Simulation summary

Formula & Space group & Theory & Result \\
\hline
Bi$_2$GeO$_4$F$_2$ & I4/mmm, tetragonal & DFT-PBE & enthalpy of formation -1.56 eV atom⁻¹ \\
RbLi₂AlF₆ & No. 167 & DFT-r2SCAN & magnetic moment 0.00 μB per atom \\